Calculated properties

orthorhombic TiSnS4 (space group #74), (110) face, 5.0 Å thick film | DFT-LDA | electron affinity (EA): 5.43 eV
trigonal Ta2Nb2CN3 (space group #156), neutral Ta vacancy (next to 3 C and 3 N), periodic cell with 32 atoms | DFT (PBE) | density of states N(E) averaged over approximately EF ± 0.4 eV: 0.289 states/eV per atom